First-principles data

With PBEsol, we obtain for the SnPdMg (110) surface in #216 a work function of 4.18 eV.
Calculations on the Mo$_2$U$_2$C$_3$ (001) surface in #12 with PBEsol yield a work function of 3.83 eV.
With r2SCAN, we obtain for the (10-12) surface of Cr2B5 in P-3m1 a work function of 4.87 eV.
Calculations on the (11-22) surface of HfBeGe in P-6m2 with PBEsol yield a work function of 4.36 eV.
Calculations on the NbScB$_4$ (102) surface in #71 with r2SCAN yield a work function of 4.07 eV.
With r2SCAN+rVV10, we obtain for the NbTiS (001) surface in #129 a work function of 4.43 eV.
Calculations on the (001) surface of Hf4Si3AsTe4 in P21/m with r2SCAN yield a work function of 4.66 eV.
With r2SCAN+rVV10, we obtain for the Zn$_3$Au$_2$ (02$\bar{2}$1) surface in #164 a work function of 4.30 eV.